1. otherwise H-passivated Ge(001)-2×1 surface, reaction SiH2Cl2(g) → SiH2Cl* + Cl* (dissociative adsorption; SiH2Cl goes to the Ge atom and Cl to the B atom) at the two atoms of one dimer (bare Ge and bare B), lateral cell area of 2.56 nm²: r2SCAN+rVV10 (remark: its electronic state is in doubt) length of the newly formed Si-Ge bond in the product 2.37 Å, length of the newly formed Cl-B bond in the product 1.84 Å
2. otherwise H-passivated Ge(001)-2×1 surface, reaction SiH3CH3(g) → SiH2CH3* + H* (dissociative adsorption; SiH2CH3 goes to the Ge atom and H to the Sn atom) at the two atoms of one dimer (bare Ge and bare Sn), lateral cell area of 2.56 nm²: r2SCAN+rVV10 length of the newly formed Si-Ge bond in the product 2.39 Å, length of the newly formed H-Sn bond in the product 1.72 Å